Computed values

According to GGA-PBEsol, Rh self-diffusion along the coincidence interface of Rh(111) with O-terminated α-quartz SiO2(0001) (matched at 13:4 surface cells, rotated by 13.9°, SiO2 strained by -1.5% and -1.5%) (remark: the same calculation in r2SCAN missed its lab check; an idealized interface) has an Em(V_Rh) along [-101] of 1.98 eV and an Em(V_Rh) along [1-21] of 1.98 eV.
At the RPBE level, Rh self-diffusion along the coincidence interface of Rh(111) with Si-terminated 3C-SiC(111) (matched at 4:3 surface cells, rotated by 30°, SiC strained by 0.7% and 0.7%) (remark: the same calculation in r2SCAN missed its lab check; an idealized interface; may depend on the cell's width) shows an Em(V_Rh) along [-101] of 1.51 eV and an Em(V_Rh) along [1-21] of 1.51 eV.
At the r²SCAN level, Rh self-diffusion along the Σ5 (001) twist grain boundary in fcc Rh (remark: this method missed its lab check) shows an Em(V_Rh) along [310] of 0.37 eV and an Em(V_Rh) along [-130] of 0.38 eV.